At the LDA level, hexagonal Mn₂BiAs [P-6m2] shows a net spin moment of 1.52 μ_B/atom.